Calculated properties

r2SCAN+rVV10 predicts that a Hf atom (in HfI2; bonded to 2 I, and to 3 Si and 3 Ni of the surface) of reacted HfI4 (split into HfI2 (on Ni and Si), I (on Ni) and I (on Si)) on bare NiSi(010), in the setting Pnma, whose b is the shortest axis (coverage 0.89 per nm²) (remark: the thin slab distorts; the surface is metastable, as it has a lower form; other products may be lower) has a shortest Hf-I bond distance of 2.78 Å, a Hf-I bond length (max) of 2.85 Å, a shortest Hf(adsorbate)–Si(surface) bond length of 2.52 Å, a d_max(Hf–Si) to the surface of 2.94 Å, a shortest Hf(adsorbate)–Ni(surface) bond length of 2.81 Å and a d_max(Hf–Ni) to the surface of 3.06 Å.